crystal, case, method, Bader charge of the reacting O atom at the transition state [e], Bader charge of the reacting V atom at the transition state [e], Bader charge of the reacting Cl atom at the transition state [e], Bader charge of the reacting N atom at the transition state [e]
"OH-terminated α-cristobalite SiO₂(101), 4.9 single SiOH/nm²", "reaction O-VCl3* + NH3 → O-VCl2(NH2)* + HCl (co-reactant's ligand exchange; following O-H* + VCl4 → O-VCl3* + HCl; the grafted V is bonded to one O and one OH of the surface), 1.63 nm² cell", r²SCAN+rVV10, -1.45, 1.99, -0.51, -1.21